Simulation summary

Cl substituting for Al at the Σ11 (113)[1-10] symmetric tilt grain boundary in L12 Al3Sc, boundary loaded with 0.9 solute atoms per nm² by r2SCAN -> d<sub>min</sub>(Cl-Sc) 2.50 Å, d<sub>min</sub>(Cl-Al) 3.08 Å, q<sub>Bader</sub>(Cl solute) -0.93 e, Δδ<sub>n</sub> (normal expansion, relative to clean GB) 0.07 Å
scandium(I) chloride (R-3m) by rev-vdW-DF2 (remark: open d shells are described poorly without a U) -> shortest Cl-Sc interatomic distance 2.581 Å, d<sub>min</sub>(Sc-Sc) 3.211 Å